DFT results

Calculations on cleavage fracture along a (0001) sheet of F_i defects in Co (space group P6₃/mmc) (4.78 F per nm² or 1 per 4 primitive cells of the plane, neutral cell, cut between atomic planes 1.98 Å apart) with r²SCAN on rescaled PBEsol geometries (remark: not checked against measurements) yield a segregation energy per F atom from the bulk to the relaxed fracture surface (negative for an embrittler) of -4.78 eV, a relative change in relaxed cleavage energy compared with the pristine crystal of -82.7 % and a relaxed work of separation W_sep (both surfaces combined) of 0.758 J/m².